{"compound": "AgLi₃", "space_group": "Fm3̄m", "method": "r²SCAN+D4", "remark": "doubtful", "lowest optical phonon at the zone centre (negative if imaginary) [cm⁻¹]": -80.46}
{"compound": "fluorite-type SnO2", "space_group": "Fm-3m", "system": "on the lattice of ZrO2", "observed": "unstrained SnO2 (rutile, P42/mnm): bulk modulus = 218 GPa (K' fixed at 7)", "method": "PBEsol", "bulk modulus [GPa]": 221}
{"compound": "ScRuBi₂O₆", "space_group": "P4/mmm", "method": "SevenNet-l3i5 (machine-learned potential)", "volume [Å³ per atom]": 13.0}
{"compound": "MnCdTe₂", "space_group": "Cm", "method": "PBEsol", "shortest distance from Mn to its first shell of neighbours [Å]": 2.673, "longest distance from Mn to its first shell of neighbours [Å]": 2.706}
{"compound": "Al₂CuAg", "space_group": "P4mm", "method": "LDA", "volume [Å³ per atom]": 14.5}
{"compound": "LiNiAl2", "space_group": "Fm-3m", "method": "WC", "remark": "without LO-TO splitting", "highest zone-center phonon [cm⁻¹]": 484}
{"compound": "Ni₂Pt₂SiGe₃", "space_group": "Pm", "system": "+1.2% uniaxial deformation along [010]", "method": "PBE", "longest distance from Si to its first shell of neighbours [Å]": 2.943, "mean transverse strain [%]": -0.445}
{"compound": "rocksalt indium arsenide", "method": "PBEsol", "density of states within about 0.2 eV of the Fermi level [states/eV per atom]": 0.567, "mean Fermi velocity [10⁵ m/s]": 8.502}